Computed values

According to HISS, interstitial oxygen near the interface between SiO₂ and Si(110) (5.7 Å from interface 2 inside amorphous SiO₂, coordinated by 1 H + 1 O in the 0 charge state and by 1 H + 1 Si in the -2 state) (remark: one site in one model; shallow levels aren't counted; the defect moves or rebonds away from this site) has an equilibrium charge state at E_F = E_VBM of Si of 0.00 e and a stable charge state with the Fermi level at the conduction band minimum of Si of -2 e.

At the TASK level, an O vacancy with added H near the HfO₂/Si(001) interface (d = 1.1 Å from interface 1 (upper Si(001)/a-HfO₂ interface) into amorphous HfO₂) (remark: one site in one model; shallow levels aren't counted; includes a wider rearrangement of the stack; its depth differs with its charge) shows an equilibrium charge state at E_F = E_VBM of Si of 1 e and a stable charge state with the Fermi level at the conduction band minimum of Si of -1 e.